Simulation summary

r²SCAN run on cesium lanthanum niobium oxide (Cs3LaNb2O8) [P-3m1] finished: electron effective mass in the ab plane = 0.86 m0, electron effective mass along the c axis = 1.9 m0
r²SCAN run on Sc3MgGa12 intermetallic [P4/mmm] finished: unscreened Drude plasma frequency ħω_p = 6.29 eV, smallest principal Drude plasma energy ħω_p = 5.90 eV, ħω of the lowest plasmon = 14.40 eV, plasmonic quality factor −ε1/ε2 at 633 nm = 0.53, αs (opaque sample) = 25 %, visible light transmittance of a 10 nm film = 11 %
r²SCAN run on Cu13TiSb3S16 [P-43n] finished: computed bandgap = 0.13 eV
r2SCAN+rVV10 run on cesium rubidium potassium chloride (Cs3RbK2Cl6) [C2/m] finished: conduction-band density-of-states effective mass = 0.43 m0, effective density of states in the conduction band at 300 K = 7.1e+18 per cm³, energy offset of the second conduction band from the first = 1.28 eV, hole effective mass mp* = 6.1 m0, density of states effective mass of holes = 9.8 m0, effective density of states at the valence band edge at 300 K = 7.7e+20 per cm³
r²SCAN run on CaMg3In7 intermetallic [Cmcm] finished: atomic volume = 24.9 Å³/atom
r2SCAN+rVV10 run on RbK2Bi intermetallic [P-6m2] finished: principal EFG component Vzz at the Rb site = -2.03 ×10²¹ V/m², asymmetry parameter of the electric field gradient at Rb = 0.00, abs(CQ) for Rb = 6.54 MHz, highest-frequency Rb NQR line = 3.27 MHz
r²SCAN run on potassium tin hydride (KSnH3) [P21/m] finished: atomic volume = 19.1 Å³/atom
r2SCAN+rVV10 run on La8SiBi5 [I-4] finished: net spin moment = 0.29 Bohr magnetons per atom
r²SCAN run on SrZn2Al intermetallic [Cmcm] finished: product of resistivity and electron mean free path along the least favourable axis = 22.9 ×10⁻¹⁶ Ω m²
r²SCAN run on MnAg4Au3 intermetallic [C2/m] finished: formation enthalpy = -0.06 eV atom⁻¹
r2SCAN+rVV10 run on GaSiAsSe [P3m1] finished: Bader volume averaged over Ga sites = 16.0 Å3, Bader volume averaged over Si sites = 16.9 Å3, Bader volume averaged over As sites = 30.9 Å3, Bader volume averaged over Se sites = 31.3 Å3
r²SCAN run on chopinite Mg3(PO4)2 [P21/c] finished: r2SCAN band gap before spin-orbit correction = 5.94 eV
r²SCAN run on Ca2RhAg intermetallic [P4/mmm] finished: intensity reflection coefficient at 450 nm = 57 %, intensity reflection coefficient at 550 nm = 60 %, intensity reflection coefficient at 633 nm = 64 %, intensity reflection coefficient at 650 nm = 65 %
r²SCAN run on Y2PdAu intermetallic [P4/mmm] finished: position of the reflectivity dip = 400 nm, reflectance at the dip = 20 %
r²SCAN run on Ca2Ni4GeSb3 [P-4m2] finished: ε2^inter(3 eV) = 8.0, ε2^inter(5 eV) = 7.3
r²SCAN run on YRhInGa4 intermetallic [P4/mmm] finished: DOS at the Fermi level = 0.25 per eV per atom